Computed values

ordered TaW$_{0.5}$Mo$_{0.5}$ (P4/mmm, tetragonal) by LAK => N(E) within ~0.2 eV of E$_F$ 0.826 states/eV per atom, average v$_F$ 5.795 10⁵ m/s